First-principles data

## Pb2TiMnO6 [P4/mmm]
GGA-PBE results
E_form: -1.85 eV/atom

## FeRu₃Zn₂Pb₂ [I4mm, No. 107]
GGA-PBE results
E_form: 0.39 eV/atom